Simulation summary

According to DLPNO-CCSD(T)/CBS//B3LYP-D4 plus ωB97M-V/SMD solvation, the aqueous oxidation of the Si-H bond of Si(NH2)3-H (a cluster model of hydrogen-rich nitride or polysilazane) by H2O2 (multistep oxidation in 1 M etchant with 3 extra explicit solvent waters) (remark: this method missed its lab check) has a ΔG_IM4 relative to the sum of the isolated reactants (adduct, T = 25 °C) of -19.3 kJ/mol, a Gibbs energy of the fifth transition state relative to the separated reactants (H-O forms, Si-H breaks, O-O breaks and H transfer, 25 °C) of 19.6 kJ/mol and a product-complex free energy at 25 °C, referenced to the free reactants of -468.1 kJ/mol.
According to r2SCAN+rVV10, an inhibitor layer of aniline (bound by aniline + OH* → C6H6N* + H2O) on Cu2O(100) with a bridging OH density of 5.6 nm⁻², as a model of the native oxide on Cu (surface cell area 1.43 nm², 0.7 molecules nm⁻²) has a slab HOMO energy vs. vacuum of -4.10 eV and an E_CBM − E_vac of the slab of -2.94 eV.
At the r2SCAN+rVV10 level, polar orthorhombic (Pca21) Hf0.5Zr0.5O2 with Ga on 12.5% of the cation sites and Ta on 12.5% of the cation sites (stress-free, one quasi-random Hf12Zr12Ga4Ta4O64 cell, single domain, axis 1 the long one and 3 along the polarization as counted from fluorite) (remark: not checked against measurements; functionals disagree widely) shows a piezoelectric stress constant e33 of -2.11 C m⁻².
According to a mean-field microkinetic model on r2SCAN+rVV10//rev-vdW-DF2 (worse than guessing on published processes), thermal ALD of Ru on Ru(0001) from Ru(dmpd)2, then HI, then H2 (doses: 10 Pa for 2 s then 100 Pa for 10 s then 100 Pa for 10 s, with 5 s purges, dmpd: 2,4-dimethylpentadienyl) (remark: this model missed its lab check; the model has no sink for the precursor's carbon, so any that stays limits growth) has a minimum ALD-window substrate temperature (50–400 °C scanned) of 300 °C.
At the r2SCAN ΔSCF on r2SCAN+rVV10 geometries level, a C atom (in C6H18HfN3; bonded to 3 H and N; one of 6 alike) of the adsorbed product of the step Hf(NMe2)4 → Hf(NMe2)3* + NMe2* on bare hexagonal La2O3(0001) surface (0.83 nm⁻² coverage) (remark: not checked against measurements; the product may have lower forms) shows an initial-state C 1s binding energy shift (vs. C bound to 3 H and N in gaseous TDMAH) of -0.50 eV.
At the scalar-relativistic PBE0 level, an isolated pair of neutral Rh and Bi atoms (lowest electronic state found, relative to the separate atoms) (remark: not checked against measurements) shows a pair interaction energy at an interatomic distance of 0.4 Å of 8309.5 eV, a pair interaction energy at an interatomic distance of 0.45 Å of 5810.9 eV, a pair interaction energy at an interatomic distance of 0.5 Å of 4197.3 eV, a pair interaction energy at an interatomic distance of 0.6 Å of 2348.7 eV, a pair interaction energy at an interatomic distance of 0.7 Å of 1362.3 eV and a pair interaction energy at an interatomic distance of 0.8 Å of 808.5 eV.
According to r²SCAN, the P-4m2 phase of Si3Ge with indium substituted for 2.08% of its silicon atoms (7.5×10²⁰ dopants per cm³) (ordered alloy, periodic array of neutral dopants, site beside 2 Si and 2 Ge, at the undoped r2SCAN lattice, site symmetry mm2, no spin-orbit coupling) (remark: not checked against measurements; another form is close in energy, and other methods may prefer it) has an E_VBM − E_F (pristine host, rigid bands, equal hole concentration) of 0.285 eV and a rigid-band density of states at the Fermi level of the undoped host at the same hole concentration of 4.4e+21 per eV per cm³.
According to ωB97M-V//ωB97X-D3(BJ), gaseous NHMe (name: methylaminyl radical) (remark: spin-contaminated) has a N 2p character of the orbital vacated on vertical ionization of 81 %, a H 1s character of the orbital vacated on vertical ionization of 13 %, a C 2p character of the orbital vacated on vertical ionization of 4 % and an rms radius of the hole orbital for vertical ionization of 1.2 Å.
At the LDA level, perovskite SrTiO3 with 1 W for Ti and 1 Sr vacancy in 8 formula units (lowest arrangement found, stress-free, space group R3, pseudocubic axes a ≤ b ≤ c, single domain at 0 K and fixed strain) (remark: the same calculation in r2SCAN+rVV10 missed its lab check; the cell is polar, so this may be a frozen ferroelectric's response; omits the quantum motion that keeps real SrTiO3 non-polar) shows a smallest eigenvalue of the static dielectric tensor of 96.0, an intermediate principal static dielectric constant of 123 and a max. principal static k-value of 123.
According to rev-vdW-DF2 on r2SCAN+rVV10 geometries, one Hf atom on free-standing monolayer 1T-PtS2 with one S vacancy in the upper face (remark: not checked against measurements; a trap on the path costs more to leave; from below, a trap on the path costs more to leave; assumes that the spin changes freely) has an E_a for penetration of the sheet from above, from the landing site of 2.54 eV and an energy barrier for penetration through the sheet from below, measured from the landing site of 0.17 eV.
According to ωB97X-D3(BJ), gaseous AlH2(nBu)⁻ (doublet, anion of: butyldihydridoaluminium) has a zero-point energy of 3.621 eV.
According to rev-vdW-DF2//r2SCAN+rVV10, the reaction Mo(PhEt)2 → Mo(PhEt)* + PhEt* (Mo(PhEt)2 = bis(ethylbenzene)molybdenum) at a full inhibitor layer of butanethiol (bound by BuSH → C4H9S* + ½ H2; 5.9 per nm²), less one molecule per cell, on Mo(110) (clean surface) (cell footprint 1.54 nm²) (remark: not checked against measurements; from a constrained structure, not a true saddle; the inhibitors move aside, over an unknown barrier) has a transition-state energy relative to the adsorbed state of 8.72 eV.
According to transition-state theory on PBEsol, a single Mo atom adsorbed on a pseudomorphic Rh bilayer on Ir(111) (remark: not checked against measurements; the added element's arrangement is assumed) has a hopping rate per path in the easiest direction at 25 °C of 5700 s⁻¹, a hopping rate per path in the easiest direction at 100 °C of 330000 s⁻¹, a hopping rate per path in the easiest direction at 250 °C of 3.4e+07 s⁻¹ and a hopping rate per path in the easiest direction at 400 °C of 4.5e+08 s⁻¹.
At the rev-vdW-DF2//r2SCAN+rVV10 level, OH adsorbed on hydroxylated monoclinic ZrO2(-111), with 4.5 bridging OH per nm² (associative (non-dissociative) adsorption at 0.75 nm⁻²) (remark: not checked against measurements) shows a binding energy to the surface (negative if bound) of -1.71 eV.
At the r2SCAN ΔSCF level, a Zn atom (neighbours O at 1.89, 1.95 and 2.01 Å; H at 1.64 Å; nearest metal Zn at 3.06 Å; 1.64 Å from the defect) at interstitial H (charge -1; as H on metal; nearest metals Zn at 1.6 Å, Zn at 1.8 Å, Zn at 1.9 Å, Zn at 3.3 Å and Zn at 3.4 Å) in amorphous GaZnO_x (Ga/Zn = 1/5) (remark: not checked against measurements; a learned potential made the glass; usually not the lowest form at this charge; without the cell's charged background, about 0.2 eV higher per unit of positive charge) shows a XPS chemical shift ΔE_b of the Zn 2p level relative to its mean in the defect-free film of -0.10 eV.
According to HSE06, a Li dopant on a Zn site paired with an In vacancy in InGaZnO4 (indium gallium zinc oxide) (P2/m) (cation-ordered structure, In site coordinated by 6 O, average distance 2.19 Å, total magnetic moment 2 μB for q = -2 and 1 μB for q = -3) (remark: one charge is never the lowest (negative U); the pair isn't bound at some charges) has a (−3/−2) charge transition level above the VBM of 1.45 eV and a (−3/−2) charge transition level below the CBM of 1.57 eV.
At the r²SCAN level, an O atom (bonded to 2 In and 1 Zn; to 3 In and 1 Zn without the defect; 2.51 Å from the defect) at interstitial H (charge -1; as a hydroxyl; nearest metals In at 2.5 Å, In at 2.6 Å, In at 2.8 Å, In at 2.8 Å and Zn at 3.4 Å) in amorphous phase of In-Ga-Zn-O with 10:1:1 cation stoichiometry (remark: such values missed their lab check; a learned potential made the glass; it may ionize in a larger cell; metals trap two of the electrons, and in HSE06 such forms are almost never as stable as charge +1) shows a ¹⁷O quadrupolar coupling constant C_Q of 3.00 MHz and a quadrupole asymmetry parameter η of 0.42.
According to r2SCAN-D4/SMD//B3LYP-D4, Si–N bond cleavage by aqueous H2F3⁻ in the silicon nitride cluster model Si(NHSiH3)3-NH2 (associative attack at 1 molar etchant, with 3 more water molecules included explicitly) (remark: this method missed its lab check; ωB97M-V's Si-N barriers are far below those from measured etch rates) has a Gibbs energy of activation at 25 °C taken as the largest increase from the reactants or any preceding minimum of 28.2 kJ/mol and a common logarithm of the transition-state theory (TST) rate per bond per second in 1 molar etchant at 25 °C of 7.9.
At the binary-encounter-Bethe (BEB) theory on Hartree-Fock orbitals with an ωB97M-V threshold level, gaseous ZrF2(NMe2)2 (name: bis(dimethylamido)difluorozirconium) (remark: not checked against measurements; Hartree-Fock's electronic state may differ from DFT's) shows a total cross section for ionization by electron impact at 10 eV of 0.291 Å², a total cross section for ionization by electron impact at 12 eV of 0.875 Å², a total cross section for ionization by electron impact at 15 eV of 2.02 Å², a total cross section for ionization by electron impact at 20 eV of 5.64 Å², a total cross section for ionization by electron impact at 30 eV of 12.0 Å² and a total cross section for ionization by electron impact at 50 eV of 17.9 Å².
At the PBEsol ΔSCF on r2SCAN+rVV10 geometries level, an O atom (bonded to C; 5.3 Å above the adsorbate-free surface's top heavy atom) of intact adsorbed Mo(CO)6 on bare TiN(100) (coverage 0.86 per nm²) (remark: not checked against measurements; a charge-transfer final state, so the main line may lie higher) shows an O 1s XPS chemical shift (work function of the adsorbate-free surface added) from O bound to C in gas-phase molybdenum hexacarbonyl of -3.30 eV.
According to rev-vdW-DF2, interstitial molybdenum embedded within a suspended 2H-phase MoS2 monolayer subjected to 4% equibiaxial tension has a most stable charge state for E_F at midgap of 0.00 e.
According to RPBE//rev-vdW-DF2, the step in which adsorbed Rh(CH3)Cl2 and adsorbed H react to give adsorbed RhCl2 and adsorbed CH4 on Rh(111) has an E_a relative to separately adsorbed reactants of 0.36 eV.
According to B2GP-PLYP-D3(BJ)//ωB97X-D3(BJ), gaseous MoCl(CO)4⁺ (singlet, cation of: tetracarbonylchloromolybdenum) (remark: a ground state's spin is unsure) has a ΔE(singlet → triplet) excluding zero-point energy of 0.27 eV.
At the HSE06-D3(BJ)//r2SCAN+rVV10 level, the etch step (*Si)3Si• + HBr(g) → (*Si)3SiBr + H(g) (the dangling bond taking Br from HBr) on H-Si(111) surface with each top Si atom singly terminated (computational cell spanning 1.15 nm² in the surface plane) (remark: not checked against measurements) shows an adsorption energy of the pre-reaction complex (negative if exothermic) of -0.31 eV, a reaction energy ΔE_r (free reactants → free products) of 0.11 eV, an energy of reaction from infinitely separated reactants to surface-bound products prior to desorption of 0.11 eV and a desorption energy of the gas-phase product of 0.00 eV.
According to r2SCAN+rVV10, vacancy-compensated Mg-doped Pca2₁ Hf0.5Zr0.5O2, Mg on 3.12% of cation sites and vacancies on 1.56% of O sites (Zr16Hf15MgO63 SQS (one configuration), (111) film strained biaxially by +2%, collective polarization reversal with role reversal of polar and spacer layers) (remark: not checked against measurements) has a ΔE between final and initial polarization states, E_final − E_initial, with dopants kept on their original sites of 12.0 meV per formula unit, a spontaneous polarization P_s (half the switched charge along c) of 45.2 μC cm⁻² and a spontaneous polarization in the film thickness direction of 25.7 μC cm⁻².
According to PBEsol, the A-type step on the (111) surface of Al3Sc (scandium trialuminide) (L12 structure, unreconstructed, one layer high, from the vicinal (112) surface with terraces 6.7 Å wide, lowest-energy edge termination in PBEsol at midway chemical potentials, whose least coordinated atom is Sc with 7 neighbours, with 0.33 more Sc atoms per period than the crystal and its terraces would have, mean over the Al atoms with 9 neighbours within 3.46 Å) has an outward relaxation perpendicular to the vicinal surface relative to the bulk-terminated position of 0.12 Å and an average change from bulk in the lengths of bonds to neighboring atoms of 0.2 %.
At the LAK + Landauer transport level, the metal-to-metal interface of fcc Cu(111) with an interfacial Si dose of 3 × 10¹⁴ at/cm² (bottom layer first, close-packed rows kept parallel, leads in twinned orientation) (remark: the same calculation in r2SCAN missed its lab check on sharp joins of pure metals; an idealized interface) shows an areal resistance of 0.147 fΩ m², a mean probability of electron backscattering at the interface of 14.1 % and a conductance per area from the Landauer formula of 0.9600 ×10¹⁵ S/m².
According to rev-vdW-DF2, the reaction CH2C(C)CH2* → CH2C(C)CH* + H* on Si-terminated tetragonal MoSi2(112) (remark: not checked against measurements; the surface itself rearranges) has a ΔE_r (each adsorbed species calculated separately) of -0.22 eV.
According to r2SCAN+rVV10, one Fe atom on substrate-free monolayer 1H-WSe2 with a W-centred vacancy including three of its first-shell Se atoms (cut from the top face) (at its adsorption site for approach from above, sheet supercell of 77 atoms) has a HOMO energy relative to the vacuum level on the atom's side of -5.11 eV and an absolute LUMO level on the vacuum scale, atom side of -4.47 eV.
According to PBE0-D3(BJ)/SMD//B3LYP-D4, the Si–Cl bond-breaking reaction between the F⁻ anion and SiCl(OH)2-Cl with water as solvent (associative attack at 1 molar etchant, with 3 more water molecules included explicitly) (remark: this method missed its lab check) has a Gibbs energy of activation at 25 °C taken as the largest increase from the reactants or any preceding minimum of 37.4 kJ/mol and a common logarithm of the transition-state theory (TST) rate per bond per second in 1 molar etchant at 25 °C of 6.2.
At the r2SCAN+rVV10 level, a free-standing (-101) film of 8 cation layers cut from monoclinic (P21/c) HfO2 (with 1 NH3 taken up on each face per 35 Å² cell) (remark: not checked against measurements; sensitive to the arrangement of H) shows an unsigned vacuum potential jump ΔV_vac between opposite faces of 0.79 eV and an ionization potential change ΔI compared with the bare slab (bulk valence band top to vacuum level, both faces averaged) of -1.04 eV.
At the HSE06+rVV10 on r2SCAN+rVV10 geometries level, one Ni atom on free-standing graphene with a single C vacancy whose 3 rim atoms are replaced by N (remark: not checked against measurements; leaving the opening costs more) shows a barrier to cross the sheet from its landing position of 1.48 eV.